Computed values

Crystal, Symmetry, System, Theory, Remark, Result
"Sc,Ta-codoped polar orthorhombic HfO2 (Pca2₁) with 3.12% Sc and 3.12% Ta on the cation sites", -, "no applied stress, one quasirandom Hf30ScTaO64 supercell, single-domain homogeneous reversal by way of the T phase (P4_2/nmc)", DFT-LDA, not checked against measurements, ferroelectric switching barrier 77.7 meV per formula unit; E_reversed − E_initial (dopants fixed in place) -0.1 meV per formula unit; half of the polarisation reversal 2P_s along the c-axis 57.0 μC cm⁻²
monoclinic HfO2, P21/c, "Co on Hf's site, charge +2, spin 3/2, about C1 symmetry, nucleus: O with 1 Co at 1.84 Å and 2 Hf at 2.11 to 2.15 Å, 1.84 Å from the atom with the most spin", HSE06 hybrid DFT, "a lower, rearranged state exists; the ground state is unsure", a_iso(¹⁷O) -3.16 MHz; ¹⁷O dipolar hyperfine coupling T (A∥ = a_iso + 2T) 4.02 MHz; ¹⁷O CQ -7.41 MHz; ηQ 0.42; integrated spin magnetization in the atom's Voronoi volume 0.023 electrons; l = 0 projected spin population in the atom's PAW sphere 0.001 electrons